8H-SiC by a fit to the RPA's screening (on r2SCAN's bands) → range-separation parameter of the model dielectric function 1.42 Å⁻¹
Ag3NSeO3 (space group R3c, No. 161) by r2SCAN+rVV10 → bulk modulus K 65 GPa
La3AlSe6 (space group Cmc21) by r2SCAN → shear modulus of elasticity 21 GPa, elastic modulus 56 GPa
ScGeO (space group P4/nmm, No. 129), (102) face by r2SCAN → WF 3.9 eV